PBEsol on r2SCAN geometries predicts that a single interstitial Rh atom in a-MoN (largest-void insertion with ionic relaxation, mean of the per-site values) (remark: the same calculation in r2SCAN missed its lab check; a learned potential made the glass; the glass settled further at some sites; some hops end in hardly any well; single hops understate the barrier to diffusion) has an activation energy of the lowest-barrier elementary jump of 1.23 eV and a saddle-point solution energy of the lowest-barrier hop vs. bulk Rh of 1.84 eV.